First-principles data

Formula & Space group & Case & Method & Remark & Result \\
\hline
VMoC & I-4m2 & - & DFT (PBEsol) & doubtful & intraband plasma frequency ωp (E ∥ c) 2.191 eV \\
rhombohedral Sb & R-3m & at p = 1.5 GPa & DFT (PBEsol) & - & intraband plasma frequency ωp (E ∥ c) 2.043 eV; product of resistivity and electron mean free path, averaged over directions 57.64 10⁻¹⁶ Ω m²; ρ0λ within the basal plane 48.39 10⁻¹⁶ Ω m²; ρ0λ along c 93.33 10⁻¹⁶ Ω m² \\